When a surface Ir atom (bonded to H and 9 Ir; 1.2 Å below the adsorbate-free surface's top heavy atom) beside reacted SiH4 (split into SiH2 (on Ir and O) and 2 × H (on Ir)) on Ir(111)-(2×2) with 0.25 ML of O in fcc sites (coverage 0.98 per nm²) is calculated with RPBE ΔSCF on r2SCAN+rVV10 geometries (remark: its lab check passed, but had no case like this; other products may be lower), the core-level Ir 4f7/2 binding energy (from the Fermi level, calibrated to one measured line) is 60.16 eV and the core-level Ir 4f7/2 binding-energy shift (relative to the substrate's own line) is -0.65 eV.